DFT results

Calculations on Co3Ni7 (C2/m, monoclinic) with WC yield a total magnetic moment per atom of 1.0 Bohr magnetons per atom.
Calculations on MnAl (P4/mmm, tetragonal) (+3% uniaxial deformation along [110], cell otherwise fixed) with DFT (r2SCAN) yield a total magnetic moment per atom of 1.4 Bohr magnetons per atom.
Calculations on MgNdNi2P2 (P-3m1, trigonal) with PBEsol+SOC yield a total magnetic moment per atom of 0.5 Bohr magnetons per atom.
With hybrid DFT (HSE06), we obtain for Cr3NbHf2N6 (P3m1, trigonal) (P = 10 GPa) a total magnetic moment per atom of 0.6 Bohr magnetons per atom.
With AM05, we obtain for CsUTiTe5 (Pmma, orthorhombic) a total magnetic moment per atom of 0.2 Bohr magnetons per atom.
With DFT (PBEsol), we obtain for MnCoBi3 (Cmmm, orthorhombic) (with the lattice vectors of MnRhBi3) (remark: doubtful: it relaxed to a cell whose proportions differ from the given one's by over 8%) a total magnetic moment per atom of 0.8 Bohr magnetons per atom.
With hybrid DFT (HSE06), we obtain for RbNaRhF6 (P312, trigonal) a total magnetic moment per atom of 0.1 Bohr magnetons per atom.
Calculations on CuGeO3 (R3c, rhombohedral) with optB86b-vdW yield a total magnetic moment per atom of 0.2 Bohr magnetons per atom.